DFT results

| crystal | space group | case | functional | remark | result |
|---|---|---|---|---|---|
| RuAl | Pm-3m | vacancy-mediated Sc diffusion, on Al's site, paired with a vacancy of Al | RPBE on r2SCAN geometries | not checked against measurements; a structure wasn't relaxed in its final electronic state; an upper bound; activation energies built on it missed their lab check | 3D migration barrier 3.06 eV; highest saddle-point energy for solute jumps, relative to the most stable solute–vacancy pair 2.74 eV |
| ZrSi2 | Cmcm | vacancy-mediated vanadium diffusion, on Zr's site, paired with a vacancy of Zr, axes c < a < b | PBEsol on r2SCAN geometries | not checked against measurements; an upper bound; activation energies built on it missed their lab check | activation energy for migration in the [100] direction 4.83 eV; upper estimate of the hopping barrier for two-dimensional migration within the (010) plane 4.99 eV; upper limit on the migration energy for diffusion in all three dimensions 5.93 eV; highest saddle-point energy for solute jumps, relative to the most stable solute–vacancy pair 4.09 eV |